Calculated properties

Crystal, System, Method, Remark, "Si 2p3/2 chemical shift from silicon bonded to 2 H in the free SiH2 molecule, vacuum-referenced by adding the adsorbate-free surface's work function [eV]"
uncovered (0001) face of ruthenium, "Si atom (in SiH; bonded to H, and to 3 Ru of the surface) of reacted SiH2 (split into SiH (on Ru) and H (on Ru)), surface coverage 0.99 nm⁻²", PBEsol ΔSCF on r²SCAN+rVV10 geometries, not checked against measurements; other products may be lower, -4.29